Calculated properties

a-SiO$_2$ surface at a coverage of 4.1 OH/nm², gain peak (mostly the symmetric C-H stretch of CH2 bonded to C and N) in the infrared difference spectrum (after less before, reacting groups only, field normal to the surface, 20 cm-1 line width) of the step O-H* + SiMe3(NEt2) → O-SiMe2(NEt2)* + CH4, computational cell 1.5 nm² in area by r2SCAN+rVV10 (remark: such values missed their lab check in r2SCAN+rVV10; one small patch, and a learned potential made the glass; the product may have lower forms) → band position (harmonic approximation) 2998 cm^-1